First-principles data

Compound; System; Method; Remark; Total ionization cross section at an incident electron energy of 50 eV [Å²]; Total ionization cross section at an incident electron energy of 70 eV [Å²]; Total ionization cross section at an incident electron energy of 100 eV [Å²]; Total ionization cross section at an incident electron energy of 200 eV [Å²]; Total ionization cross section at an incident electron energy of 500 eV [Å²]; Total ionization cross section at an incident electron energy of 1000 eV [Å²]
gaseous InMe(tBu); name: (tert-butyl)(methyl)indium; binary-encounter-Bethe (BEB) theory on G0W0 levels//ωB97X-D3(BJ); not checked against measurements; 19.7; 20.6; 19.8; 15.6; 9.21; 5.61
gaseous BCl2(OH2); name: aquadichloroboron; binary-encounter-Bethe (BEB) theory on G0W0 levels//ωB97X-D3(BJ); not checked against measurements; 11.2; 11.7; 11.2; 8.72; 5.05; 3.04
gaseous RhCp(C4H6); name: (butadiene)(cyclopentadienyl)rhodium; binary-encounter-Bethe (BEB) theory on G0W0 levels//ωB97X-D3(BJ); not checked against measurements; 29.3; 30.6; 29.5; 23.3; 13.7; 8.28
gaseous Rh(iPr-amd)(CO)2; name: dicarbonyl(N,N'-diisopropylacetamidinato)rhodium; binary-encounter-Bethe (BEB) theory on G0W0 levels//ωB97X-D3(BJ); not checked against measurements; 37.4; 39.9; 39.2; 31.6; 18.8; 11.5
gaseous Ni(C2H4)(CO); name: carbonyl(ethylene)nickel; binary-encounter-Bethe (BEB) theory on G0W0 levels//ωB97X-D3(BJ); not checked against measurements; 12.3; 13.4; 13.6; 11.9; 7.75; 4.94
gaseous Sn(NMe2)3; name: tris(dimethylamido)tin; binary-encounter-Bethe (BEB) theory on G0W0 levels//ωB97X-D3(BJ); not checked against measurements; 30.0; 31.3; 30.0; 23.4; 13.5; 8.16
gaseous Si(SiCl3); name: (trichlorosilyl)silicon; binary-encounter-Bethe (BEB) theory on G0W0 levels//ωB97X-D3(BJ); not checked against measurements; 16.9; 17.1; 16.0; 11.9; 6.66; 3.95
gaseous IrCp(CO)(NCMe); name: (acetonitrile)(carbonyl)(cyclopentadienyl)iridium; binary-encounter-Bethe (BEB) theory on Hartree-Fock orbitals with an ωB97M-V threshold; not checked against measurements; 22.7; 24.4; 24.1; 19.6; 11.7; 7.17
gaseous LaH(NEtMe)2; name: bis(ethylmethylamido)hydridolanthanum; binary-encounter-Bethe (BEB) theory on G0W0 levels//ωB97X-D3(BJ); not checked against measurements; 29.7; 30.8; 29.6; 23.0; 13.3; 7.99
gaseous SnHMe2; name: hydridodimethyltin; binary-encounter-Bethe (BEB) theory on G0W0 levels//ωB97X-D3(BJ); not checked against measurements; 11.4; 11.6; 10.8; 8.08; 4.53; 2.69
gaseous SiMe2I; name: iododimethylsilicon; binary-encounter-Bethe (BEB) theory on G0W0 levels//ωB97X-D3(BJ); not checked against measurements; 15.6; 15.6; 14.5; 10.8; 6.01; 3.57
gaseous ReMe; name: methylrhenium; binary-encounter-Bethe (BEB) theory on G0W0 levels//ωB97X-D3(BJ); not checked against measurements; 10.8; 10.9; 10.2; 7.79; 4.47; 2.69
gaseous Fe(PF3)2; name: bis(trifluorophosphine)iron; binary-encounter-Bethe (BEB) theory on G0W0 levels//ωB97X-D3(BJ); not checked against measurements; 14.2; 16.2; 17.2; 15.6; 10.4; 6.61
gaseous HfH; name: hafnium monohydride; binary-encounter-Bethe (BEB) theory on G0W0 levels//ωB97X-D3(BJ); not checked against measurements; 7.85; 7.44; 6.68; 4.81; 2.65; 1.57
gaseous Mo(cod)(CO)4; name: tetracarbonyl(1,5-cyclooctadiene)molybdenum; binary-encounter-Bethe (BEB) theory on G0W0 levels//ωB97X-D3(BJ); not checked against measurements; 37.2; 39.8; 39.1; 31.6; 18.8; 11.5
gaseous HfF2; name: hafnium difluoride; binary-encounter-Bethe (BEB) theory on G0W0 levels//ωB97X-D3(BJ); "not checked against measurements; the spin-orbit correction may lower a closed shell slightly too much"; 6.71; 7.14; 7.11; 5.96; 3.72; 2.32
gaseous P(vinyl)2; name: divinylphosphorus; binary-encounter-Bethe (BEB) theory on G0W0 levels//ωB97X-D3(BJ); not checked against measurements; 14.0; 14.5; 13.7; 10.5; 6.02; 3.61
gaseous 4-ClC6H4NH2; name: 4-chloroaniline; binary-encounter-Bethe (BEB) theory on G0W0 levels//ωB97X-D3(BJ); not checked against measurements; 18.8; 19.8; 19.1; 15.1; 8.77; 5.30